First-principles data

($\bar{1}$11)-oriented monoclinic HfO$_{2}$ after surface hydroxylation (2.3 × 10¹⁴ terminal and 2.3 × 10¹⁴ bridging OH groups/cm²), surface Hf atom (bonded to 6 O, and to Cl of the adsorbate; 1.9 Å below the adsorbate-free surface's top heavy atom; one of 2 alike) beside intact adsorbed SnCl4, surface coverage 0.76 nm⁻² | r2SCAN ΔSCF on r2SCAN+rVV10 geometries (remark: its lab check passed, but had no case like this; its calibration, in a metal, may not carry over; a bond of the surface opens; less sure for a transition metal in a compound) | core-level Hf 4f7/2 binding energy (from the vacuum level of the adsorbate-free surface, calibrated to one measured line) 21.33 eV